Computed values

Ca2Ga2O5 [Ima2] was studied in HSE06, where its calculated largest gap near E_F equals 4.023 eV and its calculated ε(lowest unoccupied) − ε(highest occupied) equals 4.023 eV. Within HISS, substitutional gallium on the silicon site in β-potassium silyl (1/8 substitution) is found to have a calculated largest gap near E_F of 1.643 eV, a calculated ε(lowest unoccupied) − ε(highest occupied) of 1.643 eV, a total spin magnetic moment of the cell of 1 Bohr magnetons and a largest single-site spin moment (m_max) of 0.048 Bohr magnetons. Within HSE06, a neutral Pb vacancy in Cs2Pb2STe2 [C2/m] (28-atom cell) is found to have a calculated largest gap near E_F of 1.080 eV and a calculated ε(lowest unoccupied) − ε(highest occupied) of 0.055 eV. The neutral oxygen vacancy (site 2 of 7) in Zn5CdMgO7 [R3m] (periodic cell with 42 atoms) was studied in BEEF-vdW, where its calculated largest gap near E_F equals 0.613 eV and its calculated ε(lowest unoccupied) − ε(highest occupied) equals 0.613 eV. AlGaBAs3 [Pm] was studied in HSE06, where its calculated largest gap near E_F equals 1.241 eV and its calculated ε(lowest unoccupied) − ε(highest occupied) equals 1.241 eV. Within HSE06, substitutional hafnium on the lithium site in ferroelectric lithium metaniobate (1/8 substitution) (remark: doubtful: the moment doesn't fit the electron count, so bands are partly filled on this k-mesh) is found to have a calculated largest gap near E_F of 4.186 eV, a calculated ε(lowest unoccupied) − ε(highest occupied) of 0.000 eV, a total spin magnetic moment of the cell of 1.748 Bohr magnetons and a largest single-site spin moment (m_max) of 0.227 Bohr magnetons. As measured, undoped LiNbO3 (R3c) has an optical gap of 3.8 eV (single crystal, approximate, absorption edge at 330 nm). Within HSE06, a neutral hydrogen interstitial defect in Ga5In3N8 [Cm] (periodic cell with 32 atoms) is found to have a calculated largest gap near E_F of 1.674 eV and a calculated ε(lowest unoccupied) − ε(highest occupied) of 0.000 eV. Within r2SCAN, a neutral Se vacancy (site 2 of 2) in CsRbLi2Se2 [P4mm] (48-atom cell) is found to have a calculated largest gap near E_F of 2.160 eV and a calculated ε(lowest unoccupied) − ε(highest occupied) of 0.840 eV.